Calculated properties

Ga6AlAs6Sb (Cm), +1.6% biaxial strain in the (001) plane, other dimensions held
functional: DFT-PBEsol
remark: doubtful: the gap is so narrow that the bands may be crossed or inverted
computed band gap Eg: 0.12 eV